First-principles data

Formula  Space group  System  Method  Remark  Result
fluorinated α-Al2O3(0001), with 15.3 bridging F per nm²  -  recoil ejection of F from the surface, fluorine at the very top of the slab, attached through 2 F–Al bonds, recoiling perpendicularly outward, 0 K, 1.37 nm² cell  r2SCAN molecular dynamics  not checked against measurements  estimated asymptotic outward kinetic energy of F for an initial recoil energy of 9.357 eV 0.17 eV; estimated asymptotic outward kinetic energy of F for an initial recoil energy of 9.872 eV 0.70 eV; estimated asymptotic outward kinetic energy of F for an initial recoil energy of 11.29 eV 2.09 eV
vanadium on Zr's site in free-standing monolayer 1T-ZrSe2  -  -  dielectric-dependent range-separated hybrid r2SCAN  depends on the cell's size; a charge is only barely stable; such values missed their lab check  double donor level (+1/+2) above Ev 0.14 eV; double donor level (+1/+2) below Ec 1.68 eV; (+2/+1) charge transition level relative to the vacuum level -6.35 eV
the gas-phase dissociative electron attachment e⁻ + SbH2Et → SbHEt⁻ + H  -  -  PBE0-D3(BJ)//ωB97X-D3(BJ)  not checked against measurements  thermochemical threshold at 0 K 1.64 eV
Si(001)-(2×1) with all other surface sites capped by H  -  reaction SiH3Cl(g) → SiH3* + Cl* (dissociative adsorption) at the two atoms of one dimer (bare Ge and bare Ge), slab model with a 2.36 nm² lateral cell  rev-vdW-DF2//r2SCAN+rVV10  not checked against measurements  adsorption energy prior to reaction, negative for binding -0.40 eV; energy of reaction, from isolated reactants to product -1.47 eV
gas-phase dissociation SbH2(OMe)⁻ → SbH(OMe) + H⁻  -  -  ωB97M-V//ωB97X-D3(BJ)  not checked against measurements  dissociation energy at 0 K 1.98 eV
tetragonal SiTa2  I4/mcm  0.2 at% Si above stoichiometry  PBEsol + transition-state theory with r2SCAN vibrations  the same calculation in r2SCAN missed its lab check on diffusion in compounds; a lower path may exist  Ea of Ta net-transport diffusivity (not tracer) at 300 °C, ⊥ c 4.95 eV; base-10 logarithm of the in-plane (basal) diffusion coefficient of Ta for net transport rather than tracer motion, in cm²/s, at 100 °C -69.4; base-10 logarithm of the in-plane (basal) diffusion coefficient of Ta for net transport rather than tracer motion, in cm²/s, at 300 °C -46.0; base-10 logarithm of the in-plane (basal) diffusion coefficient of Ta for net transport rather than tracer motion, in cm²/s, at 400 °C -39.6
acetylacetone (enol) adsorbed on bare α-quartz SiO2(0001), closed by siloxane bridges  -  coverage 0.70 × 10¹⁴ cm⁻², molecular state  r2SCAN+rVV10  -  substrate deformation energy E_def,sub 0.01 eV; distortion energy of the adsorbate, E_dist,ads 0.00 eV; adsorbate-surface interaction energy relative to the deformed fragments -0.50 eV; nonlocal vdW term of the adsorption energy -0.33 eV
Ga-site Al with added F close to the a-Al2O3/a-InGaZnO4 interface  -  depth in a-InGaZnO4 = 6.3 Å, relative to interface 1  HSE06  one site in one model; this method missed its lab check  A_iso(17O) of the atom with the highest spin population, q = 0 -49.2 MHz
W native oxide, modeled as a-WO3 with 4.1 OH/nm²  -  reaction O-H* + MoO2Br2 → O-MoOBr2(OH)*, surface cell area 1.46 nm², p = 10 Pa  transition-state theory on r2SCAN+rVV10  this method missed its lab check on sticking probabilities; a lower path may exist; one patch of a glass that a learned potential made; with estimated vibrations  log10 of the first-order pre-exponential factor for reaction of the adsorbed species in s⁻¹ at 250 °C 12.1; lg(k/s⁻¹) for the reaction starting from the adsorbed state, 250 °C 8.2
amorphous In-Ga-Zn oxide (In:Ga:Zn = 2:1:1)  -  O atom (bonded to 3 In and 1 Ga; 3.89 Å from the defect) at interstitial H (charge +1; as a hydroxyl; nearest metals Ga at 2.4 Å, In at 2.5 Å, Zn at 2.6 Å, In at 2.6 Å and Zn at 3.0 Å)  r2SCAN  not checked against measurements; a learned potential made the glass; without the cell's charged background, about 0.2 eV higher per unit of positive charge; with the core hole its sign may differ  ΔEB(O 1s, initial state) with respect to the pristine-film O average 0.53 eV; O 1s binding energy shift in the initial-state approximation, relative to the same atom without the defect 0.06 eV
rock-salt Al0.75Sc0.25N doped with 2.08 at.% Y (cation basis)  -  fully relaxed Al35Sc12YN48 supercell, one special quasi-random structure  PBEsol  not checked against measurements  a-axis lattice constant 4.194 Å
monoclinic (P21/c) HfO2 with Al on 12.5% of the cation sites and compensating vacancies on 3.12% of the O sites  -  clamped to the polar phase's (001) plane at 0% biaxial strain, in its own lowest orientation, one quasi-random Hf28Al4O62 cell  r2SCAN+rVV10  -  mean Born effective charge on Al atoms 3.38 e; mean Born effective charge on Hf atoms 5.02 e; mean Born effective charge on O atoms -2.49 e
non-crystalline In–Ga–Zn oxide with [In]:[Ga]:[Zn] = 1:3:2  -  O atom (bonded to 2 Ga and 1 Zn at 1.81 to 2.02 Å) (the lower in coupling of 2 such), no defects, quench #5  HSE06 on r2SCAN geometries  such values missed their lab check; a learned potential made the glass  ¹⁷O C_Q 4.97 MHz
CCHCHCC(CHC)CHO adsorbed on the Ru (10-15) facet  -  -  rev-vdW-DF2  this method missed its lab check  formation energy taking CH4(g), H2O(g) and H2(g) as reference states 7.36 eV
the reaction Al(N(CH3)2)(Me-amd)* → Al(N(CH3)2)* + Me-amd* on Al/Rh-terminated RhAl(110)  -  Me-amd: N,N'-dimethylacetamidinate  rev-vdW-DF2  this method puts whole depositions too far uphill  ΔrE for separately adsorbed species 0.57 eV
the reaction COH* → OH* + C* on N-terminated ε-TaN(10-11)  -  -  RPBE//rev-vdW-DF2  -  ETS − EIS, with the adsorbed reactant as initial state 0.77 eV
α-GeSe  -  silicon substitutional on germanium (Si_Ge)  r2SCAN+rVV10 with HSE06 band edges  -  single stable charge state of the dopant 0.00 e
gas-phase reaction InCl2(OSiH3) → InCl2 + OSiH3  -  -  PBE0-D3(BJ)  not checked against measurements  bond dissociation enthalpy at 298 K 336.6 kJ mol⁻¹; reaction entropy at a temperature of 298 K and a pressure of 1 bar 159 J/(mol K)
orthorhombic AsPd2  Cmc2_1  structure optimized with r2SCAN, axes chosen so that b > c > a  r2SCAN + spin-orbit coupling  -  ballistic conductance per unit area across the (111) plane 0.293 ×10¹⁵ S/m²
diamond cubic Si  Fd-3m  scandium interstitial (Sc_i), charge +1, spin 1, about C3v symmetry, nucleus: Si with 4 Si at 2.32 to 2.49 Å and 1 Sc at 2.51 Å, 2.51 Å from the atom with the most spin, mean of 3 alike  DD-PBE0 on HSE06 geometries  the ground state is unsure; the isotropic part lacks core polarization  ²⁹Si Fermi contact term -27.6 MHz; ²⁹Si dipolar hyperfine coupling T (A∥ = a_iso + 2T) -1.42 MHz
the gas-phase dissociation AlCl2(NEt2)⁺ → AlCl2 + NEt2⁺ (rearranged)  -  -  ωB97M-V//ωB97X-D3(BJ)  not checked against measurements  dissociation energy at 0 K 1.03 eV
Be + Au system (two neutral atoms in free space)  -  lowest state identified, spin-unrestricted SCF  scalar-relativistic r2SCAN  -  expectation value of S² at a separation of 0.45 Å 0.76; expectation value of S² at a separation of 0.5 Å 0.76; expectation value of S² at a separation of 0.6 Å 0.76; expectation value of S² at a separation of 0.7 Å 0.76; expectation value of S² at a separation of 0.8 Å 0.75; expectation value of S² at a separation of 0.9 Å 0.75
SiF3N(CH3)2* → N(CH3)2* + SiF3* on Si-terminated C54-TiSi2(111)  -  -  rev-vdW-DF2  not checked against measurements  ΔrE for separately adsorbed species -0.31 eV
product complex of the gas-phase abstraction WH2Cp2 + Cl → WHCp2 + HCl  -  calculated as a doublet  PW6B95-D3(BJ)//ωB97X-D3(BJ)  not checked against measurements; strong spin-orbit coupling is left out  enthalpy relative to the separated reactants at 298 K -157.1 kJ mol⁻¹
gaseous Mo(O2CH)  -  name: (formato)molybdenum  ωB97M-V//ωB97X-D3(BJ)  -  positive-ion energy change on relaxing from the neutral's geometry -0.79 eV
P42/nmc ZrO2 containing 6.25 cation% Gd, 6.25 cation% Sc and compensating vacancies on 3.12% of O sites  -  fully relaxed Zr28Gd2Sc2O62 supercell, one special quasi-random structure  HSE06  not checked against measurements; the tetragonal cell is distorted, and is tetragonal only on average; 4f levels left out  calculated energy gap (counting any defect levels) 5.5 eV
AlClI3* → AlClI2* + I* on Al/Sc-terminated Al3Sc(111)  -  -  harmonic transition-state theory on RPBE//rev-vdW-DF2  further bonds break past the saddle  log10 k_fwd (s⁻¹) at 200 °C 9.4; log10 k_fwd (s⁻¹) at 300 °C 9.9; log10 k_fwd (s⁻¹) at 400 °C 10.3; log₁₀(k_−1/s⁻¹), reverse step, per site with θ = 1 for each reacting adsorbate, T = 300 °C 3.7
fluorinated m-ZrO2(-111), F areal density 18.0 × 10¹⁴ cm⁻²  -  reaction Zr(PMe3)* + 4 F* → Zr vacancy + ZrF4(PMe3)(g) at a top Zr atom (originally bonded to already come out onto the surface, 6.4 Å from its site, and has 6 F), restructured surface, 1.33 nm² supercell  HSE06-D3(BJ)//r2SCAN+rVV10  not checked against measurements; a state may be metastable; the surface has many rebuilt forms, and lower ones may exist; the surface is metastable, as it has a lower form  E_des(etch product) 2.91 eV
gas-phase dissociation VO(OMe)2 → V(OMe)2 + O  -  -  PBE0-D3(BJ)//ωB97X-D3(BJ)  not checked against measurements  BDE at 0 K 5.68 eV
orthorhombic SiTi  Pnma  oxygen interstitial (O_i), ground-state site, O source: H2O, by-product: H2  r2SCAN+rVV10 on rescaled r2SCAN geometries  not checked against measurements  E_sol (no ZPE) 1.08 eV; ZPE-corrected solution energy (ZPE from r2SCAN) 0.87 eV
gas-phase reaction Ge(OEt)4 → GeH(OEt)3 + MeCHO  -  -  transition-state theory on PBE0-D3(BJ)  not checked against measurements  lg(k∞/s⁻¹) at T = 200 °C -14.3; lg(k∞/s⁻¹) at T = 300 °C -9.5; lg(k∞/s⁻¹) at T = 400 °C -6.0
(001)-oriented SrRuO3/P4mm-PbTiO3/SrRuO3 heterostructure with SrO-terminated electrodes under short-circuit boundary conditions  -  17 cation planes thick, ending in TiO2, at -3% biaxial strain, cubic perovskite SrRuO3 strained to fit the film, abrupt single-domain model, at the interface that the polarization points toward  r2SCAN+rVV10  not checked against measurements  density of atomic contacts across the interface between film-side Ti and electrode-side O 7.1 per nm²; minimum distance between Ti in the film and O in the electrode 1.80 Å; average Ti(film)–O(electrode) bond length 1.80 Å; density of atomic contacts across the interface between film-side O and electrode-side Sr 28.3 per nm²; minimum distance between O in the film and Sr in the electrode 3.10 Å; average O(film)–Sr(electrode) bond length 3.10 Å